PBE+D3(BJ) gives ordered MoS1.5Te0.5 (space group #156) (uniaxial strain ε = -0.75% along [0001]) a min. optical phonon freq. at Γ (imag. as negative) of 36.54 cm^-1.

DFT (PBEsol) gives CuPt-ordered InGaSb2 (space group R3m) (-2% biaxial strain in the (0001) plane) a min. optical phonon freq. at Γ (imag. as negative) of 33.55 cm^-1.